Task: estimate the SCAN+rVV10 result for the (11-20) face of Li2BaCaP2 in P-3m1 (8.8 Å film).
Answer: EA 1.96 eV

Q: What does LDA give for CaAu5Ga2 in Immm (remark: doubtful: it includes the strain energy of another functional's geometry)?
A: The ΔE_f is -0.37 eV per atom.

Q: What does BEEF-vdW give for a neutral vacancy on the N sublattice in MgZr3N in Pm-3m (35-atom cell)?
A: The average DOS within approximately ±0.4 eV of the Fermi level is 0.687 states/eV per atom.

Q: What does PBEsol give for C-site O in Mn3GeC in I4/mcm (1 in 8) (remark: doubtful)?
A: The substitution energy is -1.19 eV.

Q: What does r2SCAN give for W substituting for Hf in HfTi5N5 in C2/m (1 in 4)?
A: The a is 9.549 Å, the unit-cell parameter b is 4.303 Å, the c lattice constant is 6.027 Å, the average nearest-neighbor distance at the 6-coordinate dopant site is 2.140 Å and the per-atom volume change ΔV/V_0 is -0.997 %.

Q: What does HSE06+D3(BJ) give for an atomically thin sheet of VSCl in C2/m (2 layers)?
A: The net spin moment is 0.67 Bohr magnetons per atom.

Task: estimate the r2SCAN+D3(BJ) result for S-site Bi in tin(IV) sulfide (SnS2) in C2/m (1 in 24).
Answer: total magnetic moment per cell 1 μB and highest spin magnetic moment among all atomic sites 0.435 μB

Q: What does EV93 give for SnGeS2Se2 in P21/m (remark: doubtful)?
A: The effective mass of electrons is 0.45 m_0.